Computed values

[ωB97M-V/SMD//B3LYP-D4] aqueous hydrolysis of the silicon–nitrogen bond by H2O in silicon nitride modeled as the Si(OH)2F-NHSiH3 cluster, 3 further explicit waters, in pure water, associative path (remark: this method missed its lab check; ωB97M-V's Si-N barriers are far below those from measured etch rates): overall free-energy barrier ΔG‡ (25 °C, largest climb from the reactants or any earlier minimum) = 59.4 kJ/mol, base-10 logarithm of the per-bond Eyring rate (s⁻¹) in neat water at 25 °C = 2.4
[ωB97M-V/SMD//B3LYP-D4] the aqueous oxidation of the Si-Si bond of SiH-Si under the dimer of a nine-atom cage cut from Si(100) and capped with H (a cluster model of silicon) by H2O2, 3 further explicit waters, etchant at 1 mol/L, multistep oxidation (remark: this method missed its lab check): overall free-energy barrier ΔG‡ (25 °C, largest climb from the reactants or any earlier minimum) = 132.3 kJ/mol, log₁₀(k_TST/s⁻¹) per bond (25 °C, [etchant] = 1 M) = -10.4, log10 of the dilute-limit bimolecular TST rate constant per bond in M⁻¹ s⁻¹ at 25 °C = -10.4